When NbZr2Se6 (C2/m) is calculated with DFT-LDA, the density of states within about 0.2 eV of the Fermi level is 0.396 states/eV per atom. When a (100) film of HfGe2 (approximately 8 Å thick) is calculated with DFT-LDA, the density of states within about 0.2 eV of the Fermi level is 0.700 states/eV per atom. We ran WC on a (11-20) film of CaPtAl2 (about 9 Å thick (on the ordered crystal's own axes)) and found that its density of states within about 0.2 eV of the Fermi level is 0.473 states/eV per atom. We ran DFT (PBEsol) on the (100) face of Ga2Zn3Ag2 (C2/m) (8.6 Å slab) (remark: doubtful) and found that its density of states within about 0.2 eV of the Fermi level is 0.302 states/eV per atom. When the (101) surface of BaYCo4P4 (P4/mmm) (10.6 Å film) is calculated with HISS, the density of states within about 0.2 eV of the Fermi level is 0.218 states/eV per atom. We ran HSE06 hybrid DFT on Pt7Hf (I4/mmm) and found that its density of states within about 0.2 eV of the Fermi level is 0.666 states/eV per atom. When NiAs-type NbS is calculated with HSE12s, the density of states within about 0.2 eV of the Fermi level is 0.536 states/eV per atom and the mean Fermi velocity is 6.973 10⁵ m/s. When the (110) face of Ni4PtFeMn4 (P4/m) (4.7 Å slab) is calculated with r2SCAN meta-GGA, the density of states within about 0.2 eV of the Fermi level is 0.444 states/eV per atom, the spin polarisation near the Fermi level is -24.28 % and the largest spin moment on one atom is 4.166 μB. We ran HSE06 hybrid DFT on the (11-20) face of SnAuNiSb (P3m1) (8.2 Å slab) and found that its density of states within about 0.2 eV of the Fermi level is 0.438 states/eV per atom. When a (010) film of W2Ga2Al7 (about 12 Å thick (on the ordered crystal's own axes), with In for the outermost Ga) is calculated with HSE06 hybrid DFT, the density of states within about 0.2 eV of the Fermi level is 0.363 states/eV per atom. We ran DFT (PBEsol) on the (110) surface of Pt5Cu (C2/m) (5.3 Å film) and found that its density of states within about 0.2 eV of the Fermi level is 1.544 states/eV per atom. When a (110) film of InCu2Zr (approximately 9 Å thick) is calculated with LDA (VWN), the density of states within about 0.2 eV of the Fermi level is 0.505 states/eV per atom.